Simulation summary

Q: What does rev-vdW-DF2 give for Mo adatom on a free-standing 1H-NbS₂ monolayer containing a single top-layer S vacancy (at its deepest site)?
A: The atom height above the monolayer mid-plane is 1.35 Å, the Bader charge on the Mo atom is 0.66 e, the site-projected moment of Mo (Hirshfeld scheme) is 0.00 μB, the M_tot is 0 μB, the closest Mo–S distance is 2.35 Å and the closest Mo–Nb distance is 2.57 Å.

Q: What does transition-state theory with Eckart tunneling on PW6B95-D3(BJ)//ωB97X-D3(BJ) give for the oxidative addition Ru(CH₂CHCH₂)₂(g) + H₂(g) → RuH₂(CH₂CHCH₂)₂(g) (remark: the same calculation in ωB97M-V missed its lab check on rates; in ωB97M-V at 300 °C it's limited by collisions, so only an upper bound; overstated, as the saddle lies below the reactants; may be far slower at low pressure)?
A: The common logarithm of the high-pressure limiting rate coefficient in cm³ molecule⁻¹ s⁻¹ at 100 °C is -8.8, the common logarithm of the high-pressure limiting rate coefficient in cm³ molecule⁻¹ s⁻¹ at 200 °C is -8.8, the common logarithm of the high-pressure limiting rate coefficient in cm³ molecule⁻¹ s⁻¹ at 300 °C is -8.7 and the common logarithm of the high-pressure limiting rate coefficient in cm³ molecule⁻¹ s⁻¹ at 400 °C is -8.8.

Q: What does HSE06 ΔSCF on r²SCAN+rVV10 geometries give for an F atom (bonded to Si of the surface; F-surface Si 1.61 Å) of reacted XeF2 (split into Xe (with no bond to the surface) and 2 × F (on Si)) on amorphous Si₃N₄ bearing 4.3 NH₂ groups and 4.3 NH groups per square nanometer (coverage 0.86 per nm²) (remark: not checked against measurements; one small patch, and a learned potential made the glass; the surface is metastable, as it has a lower form; other products may be lower)?
A: The F 1s core-level shift with respect to Xe-bound F in gaseous XeF₂ is -0.93 eV.

Q: What does r²SCAN+rVV10 give for initially bare NiAl(110), after adsorbing 8.7 I per nm² (0.92 nm² cell) (remark: a rebuilt layer, which a real surface needn't reach; from a provisional projection)?
A: The mean ICOHP of the intact Ni–Al back bonds before modification, for surface Ni bonded to 1 I of the added atoms is -1.55 eV and the final-state average ICOHP of the unbroken back bonds to Al of surface Ni atoms having 1 added I neighbors is -1.51 eV.

Q: What does PBE0-D3(BJ)//ωB97X-D3(BJ) give for gaseous PF2Cl (name: chlorodifluorophosphine)?
A: The vertical ionization potential is 11.22 eV.

Task: estimate the ωB97X-D3(BJ) result for gaseous BOF⁺ (doublet, cation of: fluorooxoboron).
Answer: mode 1 harmonic frequency (4 modes sorted low to high) 398 cm⁻¹, mode 2 harmonic frequency (4 modes sorted low to high) 450 cm⁻¹, mode 3 harmonic frequency (4 modes sorted low to high) 986 cm⁻¹ and mode 4 harmonic frequency (4 modes sorted low to high) 1960 cm⁻¹

Q: What does PBEsol on r²SCAN geometries give for substitutional Si on the Al sublattice at an anti-phase boundary on (110) in RuAl (#221) (with a shift of 1/2[1-11], after sliding sideways from the ideal structure) (remark: not checked against measurements)?
A: The segregation energy at the site closest to the fault plane (negative = bound) is 0.264 eV and the E_seg at the most stable site near the fault, negative for binding is 0.020 eV.

Q: What does ωB97X-D3(BJ) give for gaseous COF2 (name: carbonyl fluoride)?
A: The C–O distance is 1.171 Å, the C–F interatomic distance (central atom to ligand) is 1.316 Å, the F-C-F bond angle is 108 deg and the F-C-O bond angle is 126 deg.

Task: estimate the r²SCAN on HSE06 geometries result for H in an interstitial position (Hᵢ) in theta-Al₂O₃ (charge 0, spin 1/2, about Cs symmetry, nucleus: Al with 6 O at 1.83 to 2.01 Å, 4.29 Å from the atom with the most spin) (remark: this charge is never the stable one; the isotropic part lacks core polarization).
Answer: ²⁷Al Fermi contact coupling A_iso 19.9 MHz and axial hyperfine coupling constant b of ²⁷Al with A∥ = a + 2b 1.47 MHz

Q: What does rev-vdW-DF2 give for SiF₄ on Mo(111) (remark: this method missed its lab check on binding energies)?
A: The G_ads (harmonic), 10 Pa, 200 °C is 0.75 eV, the G_ads (harmonic), 10 Pa, 300 °C is 0.96 eV and the G_ads (harmonic), 10 Pa, 400 °C is 1.17 eV.

Task: estimate the r²SCAN+rVV10 result for Si(nPr)(OMe)3 adsorbed on bare Cu(111) (coverage 0.67 per nm², intact).
Answer: d_min(O_ads-Cu_surf) 2.24 Å, largest change in Si–O bond distance upon adsorption 0.027 Å and largest change in C–O bond distance upon adsorption 0.024 Å

Task: estimate the rev-vdW-DF2//r²SCAN+rVV10 result for the etch step *WO + *O → WO2(g) (the W is an adatom, and takes O from the terrace) on O-covered W(110) (8.0 O atoms per nm² on the terrace) (1.13 nm² cell) (remark: not checked against measurements).
Answer: ΔE to the separated products 5.15 eV, energy change of the surface reaction up to the adsorbed products, without desorption 0.10 eV, desorption energy of the product molecule 5.04 eV, energy change to the adsorbed product in its lowest-energy binding mode found -0.13 eV and desorption energy of the gaseous product from its lowest adsorbed form found 5.28 eV

Q: What does LDA give for t-Hf₀.₅Zr₀.₅O₂:Lu (P42/nmc) with 6.25% Lu on the cation sublattice and 1.56% charge-compensating V_O on the O sublattice (stress-free, one quasi-random Hf15Zr15Lu2O63 cell) (remark: the same calculation in r2SCAN+rVV10 missed its lab check)?
A: The average low-frequency dielectric constant at constant strain is 39.0, the minimum principal value of the static relative permittivity tensor at fixed strain is 22.0, the intermediate principal static dielectric constant at constant strain is 45.6 and the highest principal component of the static clamped-strain permittivity is 49.4.

Q: What does a collision-limit estimate on ωB97M(2)//PBE0-D3(BJ) give for the gas-phase reaction TaCl4I → TaCl4 + I (remark: not checked against measurements)?
A: The maximum possible log10 k∞ at 200 °C, k∞ in s⁻¹ is -6.4, the maximum possible log10 k∞ at 300 °C, k∞ in s⁻¹ is -2.4 and the maximum possible log10 k∞ at 400 °C, k∞ in s⁻¹ is 0.4.

Q: What does r²SCAN on r²SCAN+rVV10 geometries give for a surface Hf atom (bonded to 6 O, and to O of the adsorbate; 1.8 Å below the adsorbate-free surface's top heavy atom; one of 2 alike) beside reacted CO2 (turned into CHO3 (with OH from the slab, on Hf)) on hydroxylated monoclinic HfO2(-111), with 2.3 terminal OH and 2.3 bridging OH per nm² (coverage 0.76 per nm²) (remark: other products may be lower)?
A: The ground-state Bader charge of Hf is 2.68 e and the QTAIM charge of Hf in the presence of the core hole, including the hole's charge is 2.82 e.

Task: estimate the r²SCAN+rVV10 result for an unsupported 8-cation-layer (011) slab cleaved from ferroelectric o-Hf₀.₅Zr₀.₅O₂ (Pca21) (polar axis c, Hf and Zr in alternate planes, with 4 H2O taken up on each face per 37 Å² cell) (remark: not checked against measurements).
Answer: distance between cation planes 7 and 8, counting from the positively polarised side 1.789 Å

Task: estimate the rev-vdW-DF2 result for a single In dopant replacing a host atom 1.8 Å under the Rh(100) surface.
Answer: perpendicular height of indium measured from the outermost atoms of the clean surface -1.80 Å, off-site displacement of In 0.03 Å, nearest-neighbor In–Rh distance 2.71 Å, In Bader charge 0.77 e and greatest distance moved by a host atom 0.10 Å

Task: estimate the GGA-PBEsol result for Pca2₁ HfO₂ with 6.25% Gd on cation sites, compensated by vacancies on 1.56% of O sites (stress-free, one quasi-random Hf30Gd2O63 cell, uniform polarization reversal through the tetragonal structure) (remark: not checked against measurements; the tetragonal structure is distorted).
Answer: ΔEsw (switching barrier) 64.3 meV per formula unit, ΔE between final and initial polarization states, E_final − E_initial, with dopants kept on their original sites 20.8 meV per formula unit and half the switched polarization along c 49.4 μC/cm2

Task: estimate the RPBE ΔSCF on r²SCAN+rVV10 geometries result for a Mo atom (in ClMoO2; bonded to 2 O and Cl, and to 2 Pt of the surface) of the adsorbed product of the step MoO2Cl2 → MoO2Cl* + Cl* on pristine Pt(111) (coverage 0.94 per nm²) (remark: its lab check passed, but had no case like this; the program warned about the relaxation's electronic state; its calibration, in a metal, may not carry over; the product may have lower forms; less sure for a transition metal in a compound).
Answer: Fermi-referenced Mo 3d5/2 XPS binding energy calibrated to a single measured peak 229.69 eV

Q: What does rev-vdW-DF2//r²SCAN+rVV10 give for the reaction La* + 3 F* + 2 pyridine(g) → La vacancy + LaF3(py)2(g) (py = pyridine) at a top La atom (originally bonded to 9 F) on (0001) facet of LaF₃ (1.33 nm² cell) (remark: not checked against measurements)?
A: The overall reaction energy per removed atom is 3.47 eV.

Q: What does r²SCAN+rVV10 give for SiMe3Cl adsorbed on α-quartz SiO2(0001) with 9.7 geminal silanols per nm² (coverage 0.70 per nm², intact) (remark: this method missed its lab check)?
A: The adsorption energy E_ads (negative = exothermic) is -0.40 eV.

Q: What does r²SCAN+rVV10 give for the reaction BH3(g) → BH2* + H* (dissociative adsorption) at the two atoms of one dimer (bare Si and bare Si) on clean Si0.25Ge0.75(001)-2×1 (2.51 nm² cell) (remark: this method missed its lab check on barriers; one random arrangement of the alloy)?
A: The Ea (relative to the adsorbed state) is 0.09 eV, the ΔE‡ measured from the infinitely separated reactants is -2.08 eV and the reverse activation barrier Ea(rev) is 0.02 eV.

Task: estimate the r²SCAN result for an In atom (bonded to 5 O; 3.96 Å from the defect) at interstitial H (charge +1; as a hydroxyl; nearest metals Zn at 2.4 Å, Zn at 2.5 Å, Zn at 2.5 Å, Zn at 2.6 Å and Zn at 2.7 Å) in amorphous InZnO_x (In/Zn = 1/5) (remark: not checked against measurements; a learned potential made the glass; includes a lasting rearrangement of the glass; without the cell's charged background, about 0.2 eV higher per unit of positive charge; with the core hole its sign may differ).
Answer: initial-state chemical shift of the In 1s binding energy from its mean in the defect-free film 0.27 eV and initial-state contribution to the In 1s binding energy shift, referenced to the same atom with no defect present 0.08 eV

Task: estimate the LAK on r²SCAN geometries result for an In atom (bonded to 5 O; 3.08 Å from the defect) at interstitial H (charge -1; as H on metal; nearest metals Ga at 1.7 Å, In at 1.9 Å, Zn at 2.7 Å, In at 3.1 Å and Zn at 3.2 Å) in amorphous InGaZnO_x (In/Ga/Zn molar ratio 1/1/2) (remark: such values missed their lab check, which had only other elements; a learned potential made the glass; usually not the lowest form at this charge).
Answer: ¹¹⁵In quadrupole coupling C_Q (eQV_zz/h) -188 MHz